Formula	System	Method	Remark	Mo 3d5/2 XPS peak position on a Fermi-referenced binding-energy scale calibrated with one measured line [eV]	Molybdenum 3d5/2 core-electron binding energy shift (ΔCEBE) from the same level in the substrate [eV]
bare Mo(110) surface	surface Mo atom (bonded to 10 Mo, and to 2 C of the adsorbate; 0.2 Å above the adsorbate-free surface's top heavy atom; one of 2 alike) beside intact adsorbed tricarbonyl(2,3-dimethylbutadiene)ruthenium, adsorption density 0.89 nm⁻²	RPBE ΔSCF on r²SCAN+rVV10 geometries	its lab check passed, but had no case like this; at best metastable, as a reacted form is lower	227.90	0.00